[r2SCAN+D3(BJ)] In3Ga3Se5Te (space group P3m1), Tl substituting for In (site 3 of 3), 1 in 9: cell length a = 3.946 Å, c lattice constant = 24.92 Å, average distance from the dopant site to its 4 nearest neighbors = 2.745 Å, change in cell volume per atom = 0.204 %
[r²SCAN] tetragonal ytterbium ruthenium phosphide (YbRu₂P₂) (space group I4/mmm, No. 139), neutral missing Yb atom, calculated in a cell of 25 atoms: average outward relaxation of the first-neighbor shell around the defect = 0.005 Å, maximum atomic displacement in the host lattice = 0.039 Å
[r²SCAN] tetragonal Ru-Rh-Pt compound RuRh₂Pt (110) (space group P4mm, No. 99), t_film = 3.8 Å: avg. NN distance rNN = 2.528 Å, vertical distance between the film's topmost and bottommost nuclei = 1.917 Å, smallest interatomic separation = 2.406 Å
[GGA-PBEsol] monoclinic hafnium palladium silicide (HfPdSi) (space group P2₁/m, No. 11), (010) slab, t_film = 5.8 Å: density of states within about 0.2 eV of the Fermi energy = 0.584 states/eV per atom